{"compound": "Zn2InGaAl2O8", "space_group": "C2/m, No. 12", "method": "PBE+D3(BJ)", "remark": "doubtful: it includes the strain energy of another functional's geometry", "energy of mixing from ZnInAlO4 and ZnGaAlO4 in the Imma structure [meV/atom]": 6.179}